Simulation summary

Task: estimate the r2SCAN result for La2Ni5C3 (space group P4/mbm).
Answer: reflectance (450 nm) 42 %, reflectance (550 nm) 42 %, reflectance (633 nm) 47 % and reflectance (650 nm) 48 %